Computed values

crystal; space group; system; theory; result; experimental value
calcium hydride bromide (CaHBr); #129; -; r2SCAN+rVV10; "density ρ 3.47 g/cc; energy relative to the most stable decomposition products -42 meV/atom; cohesive energy of the solid 3.56 eV atom⁻¹"; density = 3.38 g/cm³ (PbClF type, 298 K)
KCaBi; P4/nmm; -; DFT-r2SCAN; electronic part of the relative permittivity (εel) 6.15; -
NaCa3N; #194; -; anisotropic Eliashberg theory in PBEsol; superconducting transition temperature from anisotropic Eliashberg theory 0.0 K; -
Pb2BiI; #166; -; DFT-HSE06; calculated bandgap 0.00 eV; -
Zr2PN; #194; -; r2SCAN+rVV10; "density ρ 6.26 g/cc; energy relative to the most stable decomposition products 93 meV/atom; cohesive energy of the solid 6.77 eV atom⁻¹; electronic DOS g(EF) 0.14 per eV per atom"; -
LaBiTe2; P4/mmm; -; r2SCAN+rVV10; magnetic moment per atom 0.00 μB per atom; -
Lu2ScIr3; P-3m1; -; PBEsol with the coupling to phonons; Sommerfeld coefficient 4.98 mJ/(mol K²); -
Hf2HgB2Te; #156; wavelength: 1064, thickness: 10; r2SCAN, for the best-conducting or the mean polarisation; lowest plasmon energy for the most conductive or the average polarisation 18.52 eV; -
Nb2RuH2; #139; -; DFT-PBE; "density ρ 8.92 g/cc; energy relative to the most stable decomposition products 45 meV/atom; cohesive energy of the solid 5.23 eV atom⁻¹; electronic DOS g(EF) 0.87 per eV per atom"; -
Tc2Al3; #164; -; r2SCAN+rVV10; cell volume per atom 16.4 Å³/atom; -
SrLa4Ti4O15(01-13); #150; -; DFT-r2SCAN; surface energy σ 1.11 J/m²; -
CdGe2O5; P-1; -; DFT-r2SCAN; magnetic moment per atom 0.00 μB per atom; -